First-principles data

| crystal | system | functional | remark | Bader charge of the reacting Cr atom at the transition state [e] |
|---|---|---|---|---|
| OH-terminated α-cristobalite SiO₂(101), 4.9 single SiOH/nm² | reaction O-Cr(acac)2* + H2O → O-Cr(OH)(acac)* + Hacac (co-reactant's ligand exchange; following O-H* + Cr(acac)3 → O-Cr(acac)2* + Hacac; the grafted Cr is bonded to one O and one OH of the surface), cell cross-section 1.63 nm² parallel to the surface | r2SCAN+rVV10 | the saddle may be that of another motion | 1.93 |